First-principles data

At the one-shot HSE06 on r2SCAN+rVV10 orbitals and geometries level, a free-standing (111) film of 4 cation layers cut from cubic (Fm-3m) ZrO2 (bare, held to its symmetry) (remark: not checked against measurements; keeps its phase only while its symmetry is held; the k-mesh can miss a band edge) shows an ionisation energy I (mean of top and bottom faces) of 7.93 eV, a mean electron affinity of the two faces of 2.62 eV and a calculated bandgap (counting any surface states) of 5.31 eV.
At the one-shot HSE06 on r2SCAN+rVV10 orbitals and geometries level, a free-standing (110) slab of monoclinic (P21/c) HfO2 with 8 cation layers (at -3% biaxial strain, bare) (remark: not checked against measurements; the k-mesh can miss a band edge) shows an ionisation energy I (mean of top and bottom faces) of 6.68 eV, a mean electron affinity of the two faces of 1.45 eV and a calculated bandgap (counting any surface states) of 5.23 eV.
At the one-shot HSE06 on r2SCAN+rVV10 orbitals and geometries level, a Pca2_1 Hf0.5Zr0.5O2 (100) slab in vacuum (6 cation layers) (polar axis c, Hf and Zr in alternate planes, with 2 × (O replaced by NH) on each face per 26 Å² cell) (remark: this method missed its lab check; sensitive to the arrangement of H; the k-mesh can miss a band edge) shows a bulk-referenced ionization potential of the positively polarized surface of 6.57 eV and an IE from the bulk valence band edge (P⁻ face) of 6.74 eV.